Computed values

According to DFT (r2SCAN), Hf4Co4Ge7 in I4/mmm has an enthalpy of formation of -0.49 eV per atom.
According to r2SCANh, monoclinic Nb$_{12}$Bi$_3$SbO$_{36}$ in Cm has an enthalpy of formation of -2.60 eV per atom.
According to DFT (r2SCAN), hexagonal Hf$_3$Sc in P6$_3$/mmc has an enthalpy of formation of 0.01 eV per atom.
At the r2SCAN+U level, Sr16RuV7O32 in P4/mmm shows an enthalpy of formation of -2.94 eV per atom.
At the DFT (r2SCAN) level, tetragonal Pd$_2$Mg$_4$Y in P4$_2$/mnm shows an enthalpy of formation of -0.49 eV per atom.
According to hybrid DFT (HSE06), ilmenite-type potassium metaantimonate has an enthalpy of formation of -1.62 eV per atom.
At the DFT (r2SCAN) level, cubic SnCoFe$_2$ in F$\bar{4}$3m shows an enthalpy of formation of 0.08 eV per atom.
According to r2SCAN+rVV10, CF-type calcium monoaluminate has an enthalpy of formation of -3.38 eV per atom. In experiments on CaAl2O4 (P21/c), the formation enthalpy is -2327 kJ/mol (298 K).
According to DFT (r2SCAN), cubic double perovskite strontium chromium rhenium oxide has an enthalpy of formation of -2.61 eV per atom.
At the vdW-DF3-opt2 level, monoclinic Be$_2$MgTe$_3$ in Cc shows an enthalpy of formation of -0.49 eV per atom.
According to DFT (PBEsol), Cr3RhN in Pm-3m has an enthalpy of formation of -0.33 eV per atom.
According to DFT (r2SCAN), orthorhombic AlV in Cmmm (no spin) has an enthalpy of formation of -0.28 eV per atom.